reaction Ru(CH2CHCH2)2(cod)* → Ru(CH2CHCH2)(CH2CHCH)(cod)* + H* on Ru(0001) precovered with 7.5 O per nm², 1.59 nm² cell, cod: 1,5-cyclooctadiene
functional: r²SCAN+rVV10//rev-vdW-DF2
remark: the same calculation in rev-vdW-DF2 missed its lab check on clean surfaces' barriers; any barrier to entering the layer is left out
energy of the transition state relative to the gas-phase reactant: -1.14 eV

Si–O bond scission of Si(OH)2–O by HF together with HCl in water, cyclic Si(OH)2O(SiH2O)2 (cluster model for strained SiO2), explicit solvation by 3 extra waters, 1 molar etchant in preassociated form, associative channel
functional: ωB97M-V/C-PCM//B3LYP-D4
remark: this method missed its lab check; in ωB97M-V/SMD it lies below a neighboring minimum, so is no barrier from that side
Gibbs energy of the third transition state relative to the separated reactants (Si-O breaks and H transfer, 25 °C): 45.7 kJ/mol